Computed values

Formula & Space group & Theory & Result \\
\hline
In$_2$Se$_3$ (indium(III) selenide) & I4$_1$/amd & r2SCAN+rVV10 & magnetic moment per atom 0.00 μB/atom \\
Ga$_7$Sb$_5$Te$_3$ & R3m & HSE06 & computed band gap E$_g$ 0.87 eV \\